DFT results

PBE0-D3(BJ)//ωB97X-D3(BJ) predicts that the gas-phase dissociative electron attachment e⁻ + Se(OH)(OEt) → Se(OEt) + OH⁻ (remark: not checked against measurements) has a thermochemical threshold Eth(0 K) of 1.21 eV.
HSE06 predicts that tungsten at an interstitial site (W_i) in α-alumina (remark: a lower state may be missing; spin-orbit coupling matters here, and is left out; less sure for a partly filled d or f shell; an unsure finite-size correction; the host's gap may be too narrow; the guest may have taken a host atom's site; this method missed its lab check) has an ε(+6/+5) − Ev of 1.11 eV and an Ec − ε(+6/+5) of 7.00 eV.
LDA on r2SCAN+rVV10 geometries gives a free-standing (101) slab of polar orthorhombic (Pca21) ZrO2 with 8 cation layers (polar axis along c, under -3% biaxial strain, clean surfaces labeled by the as-cut polarization) (remark: not checked against measurements; the film left that phase as it relaxed, and what it became depends on the search) a (E_slab − N·E_bulk)/(2A), with E_bulk at the same strain as the slab of 1.992 J/m2, an energy with respect to strain-free monoclinic bulk (P21/c) of 611.3 meV per cation and an E_vac at the face with positive polarisation charge referenced to E_vac at the face with negative polarisation charge of 0.00 eV.
r2SCAN-D4//ωB97X-D3(BJ) gives cleavage of the GaClBr–Cl bond in gas-phase GaCl2Br (remark: not checked against measurements) a bond dissociation energy (BDE) at 0 K of 4.03 eV.
r2SCAN molecular dynamics predicts that one impact of a neutral 25 eV Ar atom on (100)-oriented Si0.5Ge0.5 (2×1 surface reconstruction, termination of 1 Cl/dimer atom) (projectile launched perpendicular to the surface, aimed to miss chlorine at height 1.9 Å by 1.58 Å and silicon at depth 2.5 Å by 1.82 Å, 0 K substrate, negative depths lie above the highest host atom) (remark: one trajectory, not a mean) has a nearest-neighbor distance of the projectile at t = 33.3 fs of 2.16 Å, a nearest-neighbor distance of the projectile at t = 41.2 fs of 2.28 Å, a nearest-neighbor distance of the projectile at t = 85.5 fs of 2.04 Å, a nearest-neighbor distance of the projectile at t = 190.2 fs of 2.79 Å, a nearest-neighbor distance of the projectile at t = 271.2 fs of 2.69 Å and a nearest-neighbor distance of the projectile at t = 352.2 fs of 4.06 Å.
ωB97X-D3(BJ) predicts that gaseous BF3(py)⁻ (doublet, anion of: trifluoro(pyridine)boron) has a B Hirshfeld charge of 0.22 e, a Hirshfeld charge q(F) per atom of -0.26 e, a Hirshfeld charge on the pyridine ligand of -0.44 e, a Hirshfeld spin population on the B atom of 0.02, a spin population (Hirshfeld) of each fluorine atom of 0.00 and a Hirshfeld spin population on the pyridine ligand of 0.97.
r2SCAN+rVV10 predicts that Al0.67Sc0.33N (wurtzite), Ga content 25% of cation sites (no applied stress, one SQS realization with cell contents Al20Sc16Ga12N48) has an average Born effective charge of N perpendicular to the c axis of -2.78 e and an average Born effective charge of N, ∥ c of -2.93 e.
r2SCAN on HSE06 geometries predicts that N on Si's site next to interstitial O in diamond cubic Si (Fd-3m) (charge 0, spin 1/2, about C1 symmetry, nucleus: Si with 4 Si at 2.35 to 2.36 Å, 3.72 Å from the atom with the most spin) (remark: the isotropic part lacks core polarization) has an isotropic part of the ²⁹Si hyperfine tensor of -35.2 MHz and a silicon-29 dipolar hyperfine coupling constant (A∥ − A_iso)/2 of -4.14 MHz.